Computed values

At the optB86b-vdW on r2SCAN geometries level, vacancy-mediated migration of Li in cubic nickel monoaluminide in #221 (substitutional on the Al site, paired with V_Al) (remark: not checked against measurements) shows an Eb(solute–vacancy), with Eb > 0 for attraction of 0.01 eV.
At the optB86b-vdW on r2SCAN geometries level, Au migration by the vacancy mechanism in TiAl3 in I4/mmm (on Al's site, paired with a vacancy of Al) (remark: not checked against measurements; the host rearranges differently round the pair and the lone vacancy) shows an Eb(solute–vacancy), with Eb > 0 for attraction of 0.42 eV.